Simulation summary

Crystal & Space group & Functional & Result \\
\hline
Li14Mn2Se9 & P-3 & r2SCAN meta-GGA & maximum sphere-projected spin moment 4.23 Bohr magnetons \\
Y6NiIr5 & Cmmm & r2SCAN meta-GGA & mean Bader basin volume V$_{Bader}$ of Y 13.9 Å^3; mean Bader basin volume V$_{Bader}$ of Ni 20.1 Å^3; mean Bader basin volume V$_{Bader}$ of Ir 26.9 Å^3 \\
monoclinic holmium cobalt silicide Ho$_5$Co$_4$Si$_{14}$ & P2$_1$/c, #14 & r2SCAN meta-GGA & heat of formation -0.6 eV per atom \\
orthorhombic sodium lanthanum uranium sulfide NaLaUS$_4$ & Imma, #74 & r2SCAN+rVV10 & μ_U 1.90 Bohr magnetons \\
monoclinic NaCaMgCrSi$_4$O$_{12}$ & C2, #5 & r2SCAN+U & hole band mass in a direction inclined at 3° to [001] 6.7 m0 \\
trigonal Er$_2$H$_2$I$_3$Cl & P3m1, #156 & r2SCAN+rVV10 shifted to the HSE06 gap & refractive index in the long-wavelength limit 2.25; electronic contribution to the dielectric constant 5.06; optical constant n at 589 nm 2.34; long-wavelength birefringence 0.048; birefringence at a wavelength of 589 nm 0.062; constringence 19 \\
Na11Li5Ba14N6 & F-43m & r2SCAN meta-GGA & V$_{zz}$(N) -0.63 ×10²¹ V/m²; asymmetry parameter of the electric field gradient at N 0.06; N quadrupolar coupling constant C$_Q$ (absolute value) 0.312 MHz; maximum nitrogen nuclear quadrupole resonance (NQR) frequency 0.239 MHz \\
orthorhombic strontium bismuth antimonide Sr$_2$Bi$_4$Sb & Fmmm, #69 & r2SCAN+rVV10 & mean Bader basin volume V$_{Bader}$ of Sr 20.8 Å^3; mean Bader basin volume V$_{Bader}$ of Bi 40.4 Å^3; mean Bader basin volume V$_{Bader}$ of Sb 34.4 Å^3 \\
tetragonal BaLaCuCoO$_5$ & P4mm, #99 & r2SCAN+U shifted to the HSE06 gap & theoretical optical absorption onset relative to E$_g$ 0.33 eV; direct absorption edge (α = 10 μm⁻¹) 2.88 eV; absorption coefficient at 589 nm from direct transitions 0.00 per μm; ideal solar conversion efficiency of a 0.5 micron thick PV cell without phonon-assisted absorption 6.8 % \\
orthorhombic yttrium silver fluoride YAgF$_4$ & Pnma, #62 & r2SCAN meta-GGA & hole effective mass along a 3.5 m0; effective mass of holes in the b direction 4.0 m0 \\
monoclinic C$_7$H$_9$NO & P2$_1$/c, #14 & r2SCAN+rVV10 & number of 2p electrons per carbon atom in filled states 2.8; centroid of the occupied C 2p PDOS (E$_{VBM}$ = 0) -5.34 eV; number of 1s electrons per hydrogen atom in filled states 0.6; centroid of the occupied H 1s PDOS (E$_{VBM}$ = 0) -6.44 eV; number of 2p electrons per oxygen atom in filled states 4.7; centroid of the occupied O 2p PDOS (E$_{VBM}$ = 0) -5.49 eV \\
monoclinic MnP$_4$O$_{12}$ & C2/c, #15 & r2SCAN+U & minimum phosphorus–oxygen bond distance d$_{min}$ 1.44 Å; minimum manganese–oxygen bond distance d$_{min}$ 1.84 Å \\
monoclinic rubidium niobium chloride Rb$_2$Nb$_3$Cl$_9$ & C2/m, #12 & r2SCAN+rVV10 & band-gap shift per unit pressure -37.2 meV/GPa; theoretical bandgap volume deformation potential α$_V$ 0.55 eV; theoretical direct band gap deformation potential ∂E$_g$,dir/∂ln V 0.27 eV; bulk modulus B 14.8 GPa \\
tetragonal yttrium gallium boride Y$_5$Ga$_2$B$_8$ & P4/mbm, #127 & r2SCAN meta-GGA & number of 2p electrons per boron atom in filled states 2.4; occupied B 2p band center relative to the Fermi level -4.66 eV \\
AgBIF4 & C2/m & r2SCAN+rVV10 & electron density-of-states effective mass 3.6 m0; effective DOS N$_c$ (T = 300 K) 1.7e+20 cm^-3; splitting between the lowest and second-lowest conduction bands 3.99 eV; effective mass of holes 1.1 m0; valence-band density-of-states effective mass 3.6 m0; effective valence band density of states (300 K) 1.7e+20 cm^-3 \\
monoclinic copper aluminum telluride CuAl$_5$Te$_8$ & C2, #5 & r2SCAN+rVV10 & formation energy relative to the convex hull 0.0 meV atom⁻¹; cohesive energy 3.55 eV per atom; theoretical density 4.80 g cm⁻³; SOC-corrected formation energy -0.481 eV per atom \\